First-principles data

Q: What does r2SCAN+rVV10 give for the antipolar Pbca phase of HfO2 with Gd substituted on 6.25% of the cation sites and 1.56% of the O sites vacant for charge compensation (epitaxial constraint: polar phase (001), biaxial strain -1%, orientation of lowest energy for this phase, 1 SQS, Hf30Gd2O63) (remark: not checked against measurements; 4f levels left out)?
A: The calculated band gap (counting any defect levels) is 4.49 eV.

Task: estimate the r2SCAN result for vacancy-mediated chromium diffusion in trigonal Nb2N in P-31m, No. 162 (substitutional on the Nb site, paired with V_Nb) (remark: this method missed its lab check).
Answer: activation energy of diffusion at a fixed vacancy concentration 2.55 eV

Q: What does rev-vdW-DF2 give for B_Ta in ε-TaN(10-11) (N termination, site depth 0.9 Å) (B displaced from the lattice site after relaxation)?
A: The distance from B to the nearest Ta is 2.35 Å.

Task: estimate the r2SCAN+rVV10 with HSE06 band edges result for a gold interstitial defect (Au(i)) in tetragonal Al2SbAs in P-4m2, No. 115 (chemically ordered alloy) (remark: a lower state may be missing; a further charge may be stable).
Answer: highest stable charge 1 e and lowest stable charge -1 e

Task: estimate the HISS result for the beryllium–vacancy complex (Be(Ga)–V(Ga)) in cubic GaAs (spin-polarized, total moment 0 μB at charge state 0 and 1 μB at charge state -1, not the lowest-energy structure but a metastable one at charge state -1) (remark: the same atoms are lower as another defect; the spin is unsure; may be a broken-symmetry spin state; this method missed its lab check).
Answer: transition level above valence band (0/-1) 0.48 eV and transition level below conduction band (0/-1) 1.24 eV

Q: What does r2SCAN give for the carbon–calcium complex (C(Al)–Ca(Al)) in sapphire (Al2O3) (charge -2, atom: Ca with 6 O at 2.07 to 2.36 Å and 1 C at 2.79 Å, part of the defect)?
A: The Bader charge of Ca (ground state) is 1.51 e.

Q: What does r2SCAN give for an interstitial Ta in OSG (SiCOH) (a quarter of bridging linkages CH2) (total cell charge 0, mean over cells of the lowest-energy site) (remark: the glass is a bond-switching model)?
A: The Bader charge of Ta is 1.92 e and the net spin moment is 1 μB.

Q: What does HSE06 give for F on O's site in amorphous In-Ga-Zn oxide (In:Ga:Zn = 2:3:1) (Fermi level at the conduction band minimum, against ½F2 and ½O2) (remark: a learned potential made the glass; not checked against measurements)?
A: The standard deviation over sites of the formation energy (charge +1) is 0.41 eV.

Q: What does HSE06+D3(BJ) give for H_i near the a-HfO2/1L-WS2 interface (0.4 Å into monolayer WS2 from interface 1, bonded to 1 O in charge state +1 and to 1 Hf in charge state -1) (remark: one site in one model)?
A: The net spin moment (charge state +1) is 0.00 μB, the length of the H atom's shortest bond, to O (charge state +1) is 0.967 Å and the intrinsic atomic orbital (IAO) charge of the H atom (charge state +1) is 0.34 e.

Q: What does HSE06 give for near-interface oxygen vacancy in a-ZrO2/a-SiO2 (site in the amorphous SiO2 film, 4.1 Å off interface 2, CN = 2 (Si)) (remark: one site in one model)?
A: The net spin moment (charge state +2) is 0.00 μB and the shortest distance across the vacancy, Si-Si (charge state +2) is 4.73 Å.

Q: What does HSE06 give for Au on Si's site next to Bi on Si's site in diamond cubic Si in Fd-3m (charge -1, spin 1/2, about C1 symmetry, nucleus: Au with 3 Si at 2.35 to 2.38 Å and 1 Bi at 2.78 Å, part of the defect, 2.38 Å from the atom with the most spin) (remark: transition-metal guests' couplings missed their lab check; the orbital term is left out, and may be large)?
A: The isotropic ¹⁹⁷Au hyperfine coupling a is -44.6 MHz and the axial ¹⁹⁷Au hyperfine coupling b (A∥ = a + 2b) is 20.0 MHz.

Q: What does r2SCAN+rVV10 give for polar orthorhombic (Pca21) ZrO2 with Ca on 3.12% of the cation sites and W on 3.12% of the cation sites (relaxed lattice parameters and positions (zero stress), one Zr30CaWO64 SQS, no configurational averaging)?
A: The mean Born effective charge of Ca is 2.59 e, the mean Born effective charge of Zr is 5.38 e, the mean Born effective charge of W is 6.80 e and the mean Born effective charge of O is -2.67 e.

Task: estimate the transition-state theory on r2SCAN+rVV10 result for the reaction W-O + H2 → W-H + H-O of one molecule with one W-O bond in WO3 in the amorphous state (one representative site, d(W–O) = 2.02 Å, ∠W–O–W = 170°, attacked W bound to 5 O, leaving O to 2 W) (remark: not checked against measurements; a learned potential made the glass; its cells are open ones, with large voids; the search is unsure in glasses with a metal; reducing the cations instead may be far more favourable; rough, as the saddle's unstable mode wasn't resolved; the attacked bond doesn't fully break; no tunnelling or back reaction).
Answer: log10 of the rate constant in s⁻¹ (once the molecule is beside the bond, 400 °C) -5.2, log10 of the rate per bond in s⁻¹ (in equilibrium with the gas at 1 bar, 400 °C) -7.6, log10 of the rate constant in s⁻¹ (once the molecule is beside the bond, 900 °C) 0.8 and log10 of the rate per bond in s⁻¹ (in equilibrium with the gas at 1 bar, 900 °C) -1.6

Task: estimate the harmonic transition-state theory on optB88-vdW//rev-vdW-DF2 result for the reaction NiCp(NO)* → Ni(Cp)* + NO* on Ni/Si-terminated NiSi(111) precovered with 2.6 Si per nm² (cell cross-section 1.16 nm^2) (remark: the same calculation in rev-vdW-DF2 missed its lab check on clean surfaces' barriers; may be too fast, as any rise to the separated fragments isn't counted).
Answer: log10 of the reaction probability per collision from the gas (300 °C) 0.0

Q: What does HISS give for interstitial H in amorphous In2O3 (in cells of 150 atoms) (sample mean) (remark: a learned potential made the glass; the activation energy is too high, to judge by measurements on In-Ga-Zn oxides)?
A: The long-range migration barrier from the deepest site (charge +1) is 1.40 eV.

Q: What does r2SCAN give for zirconium-doped zinc blende ZnO, 2.08% of cation sites, with vacancy compensation on 2.08% of cation sites (relaxed lattice parameters and positions (zero stress), one Zn46ZrO48 SQS, no configurational averaging) (remark: the same calculation in HSE06 missed its lab check)?
A: The calculated band gap (counting any defect levels) is 1.11 eV.

Q: What does r2SCAN give for an O atom (bonded to 4 Zn; 2.71 Å from the defect) at interstitial H (charge +1; as a hydroxyl; nearest metals Zn at 2.2 Å, Zn at 2.4 Å, Zn at 2.6 Å, Zn at 2.7 Å and In at 2.8 Å) in amorphous oxide of In and Zn in the atomic ratio 1:5 (remark: such values missed their lab check; a learned potential made the glass)?
A: The quadrupole coupling C_Q of ¹⁷O is -2.78 MHz and the field-gradient asymmetry η is 0.89.

Task: estimate the optB86b-vdW result for 4-layer GaSe with AbbA CaaC AccA CbbC stacking (sites labeled bottom to top, uppercase for anions and lowercase for cations) (remark: not checked against measurements).
Answer: lattice constant (fixed at the lone layer's) 3.773 Å, electrostatic potential step (vacuum above minus below) 0.0 mV and out-of-plane 2D polarization (positive upward) 0.000 pC/m

Task: estimate the TASK on r2SCAN geometries result for BP (F-43m) with S on 6.25% of the P sites (2.7×10²¹ cm⁻³) (periodic array of neutral dopants, at the undoped r2SCAN lattice, no spin-orbit coupling) (remark: the same calculation in HSE06 missed its lab check).
Answer: Fermi level above the valence band edge 1.966 eV, optical effective mass of the electrons 0.427 m_e and unscreened plasma energy 2.94 eV

Task: estimate the PBEsol ΔSCF on HSE06 geometries result for a Si atom (bonded to 1 H at 1.71 Å and 3 C at 1.83 to 1.85 Å; bonded to the added H; 0.9 Å into the 4H-SiC from the interface at the Si face (0001) of 4H-SiC) at an O vacancy with added H (charge +1; 0.8 Å into the amorphous SiO2 from the interface at the Si face (0001) of 4H-SiC) in a stack of nitrided SiO2 on the (0001) and (000-1) faces of 4H-SiC (remark: atoms' shifts narrowly missed their lab check; one small model of the interface; a lower structure may be missing; the frozen core made Si's shifts 12% too large in test molecules).
Answer: core-level Si 2p binding-energy shift (relative to the mean line inside the 4H-SiC without the defect) 1.06 eV, initial-state part of the Si 2p shift (relative to the mean line inside the 4H-SiC without the defect) 1.05 eV and final-state (screening) part of the Si 2p shift (relative to the mean line inside the 4H-SiC without the defect) 0.01 eV

Task: estimate the G0W0@ωB97X-D3(BJ)//ωB97X-D3(BJ) result for gaseous LaCp2Br (name: bromobis(cyclopentadienyl)lanthanum) (remark: not checked against measurements).
Answer: binding energy of occupied level 7 (counted from the highest, with levels of like energy grouped) 12.6 eV, binding energy of occupied level 8 (counted from the highest, with levels of like energy grouped) 13.2 eV, binding energy of occupied level 9 (counted from the highest, with levels of like energy grouped) 13.4 eV, binding energy of occupied level 10 (counted from the highest, with levels of like energy grouped) 13.8 eV, binding energy of occupied level 11 (counted from the highest, with levels of like energy grouped) 17.6 eV and binding energy of occupied level 12 (counted from the highest, with levels of like energy grouped) 18.1 eV

Q: What does r2SCAN+rVV10 give for the band of the Si-O stretch of O bonded to Mo and Si (mixed with the Mo-O stretch of O bonded to Mo and Si; one mode per cell) at the reacting site after the step O-MoCl4* + H2S → O-MoCl3(SH)* + HCl (earlier: MoCl5 binds at O-H and loses Cl as HCl) on alpha-cristobalite SiO2 (101) surface carrying 4.9 × 10¹⁴ single silanols/cm² (supercell cross-section 1.6 nm²) (remark: such values missed their lab check in r2SCAN+rVV10; the product may have lower forms)?
A: The harmonic wavenumber is 950 cm-1 and the harmonic wavenumber with D in place of H is 950 cm-1.

Task: estimate the LDA result for the Ruddlesden–Popper (RP) compound Sr4Zr3O10 ((001) film, -2% epitaxial strain, P21/c phase, ideal RP cell axes, a ≤ b) (remark: the same calculation in r2SCAN+rVV10 missed its lab check; the Ruddlesden-Popper cell can't hold tilts that may lower it; r2SCAN+rVV10 missed a lab check of how strain shifts anatase's soft mode).
Answer: soft-mode frequency along a 80 cm-1, soft-mode frequency along b 80 cm-1, soft-mode frequency along c 113 cm-1, soft-mode share of the ionic permittivity along a 0.10, soft-mode share of the ionic permittivity along b 0.10 and soft-mode share of the ionic permittivity along c 0.11

Task: estimate the binary-encounter-Bethe (BEB) theory on G0W0 levels//ωB97X-D3(BJ) result for gaseous SnMeF3 (name: trifluoro(methyl)tin) (remark: not checked against measurements).
Answer: electron-impact ionization rate coefficient (Maxwellian electrons, kT = 2 eV) 3.9e-17 m³/s, electron-impact ionization rate coefficient (Maxwellian electrons, kT = 3 eV) 6e-16 m³/s, electron-impact ionization rate coefficient (Maxwellian electrons, kT = 5 eV) 6.3e-15 m³/s and electron-impact ionization rate coefficient (Maxwellian electrons, kT = 10 eV) 4.6e-14 m³/s

Q: What does r2SCAN molecular dynamics give for the recoil ejection of HfCl from the surface of chlorinated monoclinic HfO2(-111) with 2.3 terminal and 6.9 bridging Cl per nm² (simulated at 0 K in a 1.31 nm² cell, one trajectory: HfCl (5 Hf-O and 1 Hf-Cl bonds to the surface, Hf 2.30 Å below the highest atom) kicked as a whole along the outward normal with 22.82 eV, the departing fragment being the kicked atoms plus any ligands held on them, less any that have broken away)?
A: The rise of the departing fragment (at 109.73 fs) is 3.52 Å, the rise of the departing fragment (at 139.9 fs) is 4.02 Å, the rise of the departing fragment (at 172.9 fs) is 4.52 Å, the rise of the departing fragment (at 211.9 fs) is 5.03 Å, the rise of the departing fragment (at 259.9 fs) is 5.52 Å and the rise of the departing fragment (at 307.9 fs) is 6.02 Å.

Task: estimate the PBE0-D3(BJ)/SMD//B3LYP-D4 result for the cleavage of the Zr–O bond of the zirconium silicate cluster model ZrF3-OSi(OH)3 by HF2⁻ in water (3 additional explicit water molecules, 1 M etchant, pathway in which the metal first binds the incoming group) (remark: this method missed its lab check; the metal has fewer neighbors than in many solids, so may react far more easily than its film; the metal may hold too few waters; ωB97M-V's barriers on metals are below measured ones; forms with a further bridge, which can be much lower, were left out).
Answer: Gibbs energy barrier at 25 °C (largest rise from the reactants or any minimum reached first) 45.3 kJ/mol and log10 of the Eyring rate per bond in s⁻¹ (25 °C, 1 mol/L of etchant) 4.8

Q: What does HSE06 give for the aluminum–silicon complex (Al(Si)–Si(N)) in beta-Si3N4 (3-fold Si-coordinated N site, mean distance 1.73 Å, total magnetic moment 1 μB for q = +1 and 0 μB for q = 0) (remark: one charge is never the lowest (negative U); the pair isn't bound at some charges; such barriers missed their lab check, and real ones can be far lower)?
A: The Marcus capture barrier (electron capture at charge +1) is 2.34 eV, the classical capture barrier from the configuration-coordinate curves (hole capture at charge 0) is 0.31 eV and the Marcus capture barrier (hole capture at charge 0) is 0.14 eV.

Q: What does PBEsol on HSE06 geometries give for the indium–vacancy complex (In(Ga)–V(N)) in hexagonal GaN (charge 0, spin 1/2, about Cs symmetry, nucleus: Ga with 3 N at 1.93 to 1.97 Å, 3.32 Å from the atom with the most spin, mean of 2 alike) (remark: the isotropic part lacks core polarization)?
A: The isotropic ⁶⁹Ga hyperfine coupling a is 575 MHz and the axial ⁶⁹Ga hyperfine coupling b (A∥ = a + 2b) is 23.2 MHz.

Q: What does r2SCAN+rVV10 give for hydroxylated m-ZrO2(001) (7.5 bridging OH/nm²) after adsorption of 0.9 HF/nm² (1.07 nm^2 surface supercell)?
A: The mean Bader charge (added H bonded to 1 O) is 0.61 e and the mean H-O bond length (added H bonded to 1 O) is 0.965 Å.

Q: What does ωB97M-V/SMD//B3LYP-D4 give for Si–Si bond scission in SiH(OH)2-SiH3 (Si cluster model) by aqueous F⁻ in the presence of NH4⁺ (associative reaction path, 1 M etchant as a preformed complex, 3 added explicit waters) (remark: this method missed its lab check; the change with temperature is unreliable)?
A: The Gibbs energy barrier at 80 °C (largest rise from the reactants or any minimum reached first) is 55.7 kJ/mol and the log10 of the Eyring rate per bond in s⁻¹ (80 °C, 1 mol/L of preassociated etchant) is 4.6.

Q: What does r2SCAN on PBEsol geometries give for randomly placed Ga atoms on Al sites in cubic NiAl in Pm-3m, No. 221 (c = 6.1/100 per lattice site, or 12% relative to Al sites only)?
A: The rough share of the projected density of states at the Fermi level (on Ni) is 88 %, the rough share of the projected density of states at the Fermi level (on Al) is 8 % and the rough share of the projected density of states at the Fermi level (on Ga) is 3 %.

Q: What does DD-PBE0 on HSE06 geometries give for a substitutional platinum atom (Pt(C)) in cubic diamond (C) (charge +1, spin 1/2, about C3v symmetry, nucleus: C with 4 C at 1.50 to 1.56 Å and 1 Pt at 2.52 Å, 1.5 Å from the atom with the most spin, mean of 3 alike)?
A: The isotropic ¹³C hyperfine coupling a is -16.9 MHz, the axial ¹³C hyperfine coupling b (A∥ = a + 2b) is 1.01 MHz and the net spin on the atom (in its Voronoi cell) is 0.001 electrons.